compound	space group	case	observed	functional	result
KTaSe3	Pna21	-	-	DFT-r2SCAN	ρ 5.33 g/cm^3; formation energy ΔEcp relative to the most competing phases -18 meV/atom; cohesion energy 4.39 eV atom⁻¹
hexagonal MnScO3	-	-	ordered moment 4 μB (hexagonal, for Mn, 4.2 K, approximate)	DFT-HSE06	largest atomic magnetic moment 3.21 Bohr magnetons; magnetic polarization J 0.28 T; energetic preference for ferromagnetism over the lowest-lying alternative ordering -86 meV per magnetic atom
LaCdPO	R-3m	-	-	DFT-HSE06	magnetic moment per atom 0.00 Bohr magnetons per atom
RbKPd	F-43m	-	-	DFT-HSE06	theoretical band-gap energy 0.90 eV
MgCrV2O6	R3	-	-	r2SCAN+rVV10	formation energy from the elements -2.71 eV atom⁻¹
La4Gd2Pb2C	I4/mmm	-	-	r2SCAN+rVV10, quasi-harmonic to first order	r²SCAN orientation-averaged coefficient of linear thermal expansion at 300 K 11.7 ppm/°C; linear thermal expansivity α averaged from 300 K to 1000 K using the r2SCAN meta-GGA 12.1 ppm/°C; r2SCAN Grüneisen parameter γ at 300 K 1.19
BaCrO4	P21/m	-	BaCrO4 (orthorhombic, Pnma): density 4.49 g/cm³	DFT-PBE	ρ 4.36 g/cm^3; formation energy ΔEcp relative to the most competing phases 37 meV/atom; cohesion energy 5.50 eV atom⁻¹
AgBr	P3m1	-	AgBr (cubic, Fm-3m): density 6473 kg/m³ (293 K); AgBr (phase not stated): smallest direct gap 4.44 eV (4.2 K, exciton peak plus binding energy, optical absorption)	DFT-HSE06	theoretical smallest direct band-gap energy Eg,dir 0.40 eV; ρ 5.14 g/cm^3; formation energy ΔEcp relative to the most competing phases 69 meV/atom
Y6Ni8Zn15	Fm-3m	-	-	the learned potential PET-OMATPES, at its own relaxed structure and not DFT's	volume after relaxation with a machine learning potential 15.85 A^3/atom; ML-potential energy of formation for structures optimised with the same potential -0.386 eV atom⁻¹; machine-learned force field energy above the hull of competing phases at MLFF-optimised geometries 35 meV/atom
KLiTiF6	P4/nmm	no spin	-	r2SCAN+U	mean atomic volume 13.8 A^3/atom
KNiO2	Pna21	-	-	r2SCAN+U	formation energy from the elements -1.19 eV atom⁻¹
CuMg(OH)2F2	Fdd2	-	-	r2SCAN+rVV10	ρ 3.87 g/cm^3; cohesion energy 4.27 eV atom⁻¹
KBaBi4	F-43m	-	-	DFT-r2SCAN	magnetic moment per atom 0.00 Bohr magnetons per atom
CrTi2O6	P42/mnm	-	-	r2SCAN+U	theoretical band-gap energy 0.32 eV
Ti4FeSiSb2	I4/mcm	-	-	DFT-PBE	largest atomic magnetic moment 2.34 Bohr magnetons; magnetic polarization J 0.00 T; spin polarization ratio at the Fermi energy (absolute value) 0.0 %; energetic preference for ferromagnetism over the lowest-lying alternative ordering -11 meV per magnetic atom
HfPd2	I4/mmm	-	-	DFT-r2SCAN	ρ 12.86 g/cm^3; cohesion energy 5.67 eV atom⁻¹; density of states at the Fermi energy 0.584 per eV per atom